{"formula": "Pm-3m LaZn(110) on Pnma Sr3SiO(100)", "xc": "r2SCAN+rVV10 with HSE06 band edges", "remark": "this method failed a lab check: a barrier's change between two metals on one substrate", "electron barrier height [eV]": 0.638, "hole barrier height [eV]": 0.0457}
{"formula": "P6/mmm LaCu2(10-10) on Fm-3m NaF(100)", "xc": "r2SCAN+rVV10 with HSE06 band edges", "remark": "this method failed a lab check: a barrier's change between two metals on one substrate", "electron barrier height [eV]": 2.75, "hole barrier height [eV]": 6.08}
{"formula": "CuAu-I-type MnPt (001)/cubic GaAs (100)", "xc": "r2SCAN+rVV10 with HSE06 band edges", "remark": "this method failed a lab check: a barrier's change between two metals on one substrate", "electron barrier height [eV]": 1.05, "hole barrier height [eV]": 0.260}
{"formula": "film of Nb (110) on rhombohedral perovskite-type LaAlO₃ (112̄0)", "xc": "r2SCAN+rVV10 with HSE06 band edges", "electron barrier height [eV]": 1.19}
{"formula": "cubic LiZn (100)/antiferroelectric PbZrO₃ (001)", "xc": "r2SCAN+rVV10 with HSE06 band edges", "remark": "this method failed a lab check: a barrier's change between two metals on one substrate", "electron barrier height [eV]": 0.278, "hole barrier height [eV]": 3.26}
{"formula": "film of Pt (111) on zircon-type ZrSiO₄ (100)", "xc": "r2SCAN+rVV10 with HSE06 band edges", "electron barrier height [eV]": 2.79}
{"formula": "film of Pt (001) on rhombohedral perovskite-type LaAlO₃ (112̄0)", "xc": "r2SCAN+rVV10 with HSE06 band edges", "electron barrier height [eV]": 2.27}
{"formula": "NbN (100)/single-layer GaSe junction", "xc": "r2SCAN+rVV10 with HSE06 band edges", "remark": "this method failed a lab check: a barrier's change between two contacts, against spectra", "electron barrier height [eV]": 0.320, "hole barrier height [eV]": 2.67}
{"formula": "RhGe/ZnS (110) contact", "xc": "r2SCAN with HSE06 band edges", "remark": "this method failed a lab check: a barrier's change between two contacts on one III–V crystal; this method failed a lab check: a barrier's change between two nitrides or other such compounds on Si or Ge", "electron barrier height [eV]": 1.57, "hole barrier height [eV]": 1.79}
{"formula": "B32 LiGa (110)/orthorhombic AlTaO₄ (010)", "xc": "r2SCAN+rVV10 with HSE06 band edges", "remark": "this method failed a lab check: a barrier's change between two metals on one substrate", "electron barrier height [eV]": 0.919, "hole barrier height [eV]": 4.06}
{"formula": "hexagonal Co (0001)/cubic AlP (111)A", "xc": "r2SCAN+rVV10 with HSE06 band edges", "remark": "this method failed a lab check: a barrier's change between two metals on one substrate", "electron barrier height [eV]": 0.714, "hole barrier height [eV]": 1.55}
{"formula": "Pm-3m TiTc(100) on P63/mmc BaAgP(10-10)", "xc": "r2SCAN+rVV10 with HSE06 band edges", "remark": "this method failed a lab check: a barrier's change between two metals on one substrate", "electron barrier height [eV]": 0.771, "hole barrier height [eV]": -0.0362}
{"formula": "delafossite PtCoO₂ (011̄2)/wurtzite-stannite Cu₂HgSiSe₄ (010)", "xc": "r2SCAN+rVV10 with HSE06 band edges", "remark": "this method failed a lab check: a barrier's change between two metals on one substrate", "electron barrier height [eV]": 0.118, "hole barrier height [eV]": 0.922}
{"formula": "Immm Nb3B4(001) on F-43m AlSb(110)", "xc": "r2SCAN+rVV10 with HSE06 band edges", "remark": "this method failed a lab check: a barrier's change between two metals on one substrate", "electron barrier height [eV]": 1.01, "hole barrier height [eV]": 0.540}
{"formula": "hexagonal MoC (112̄0)/triclinic HfZrO₄ (101) [baddeleyite (-101)], lattice match 2", "xc": "r2SCAN+rVV10 with HSE06 band edges", "remark": "this method failed a lab check: a barrier's change between two metals on one substrate", "electron barrier height [eV]": 2.16, "hole barrier height [eV]": 3.21}
{"formula": "hexagonal BaAg₅ (0001)/cubic C (111)", "xc": "r2SCAN+rVV10 with HSE06 band edges", "remark": "this method failed a lab check: a barrier's change between two metals on one substrate", "electron barrier height [eV]": 4.08, "hole barrier height [eV]": 1.23}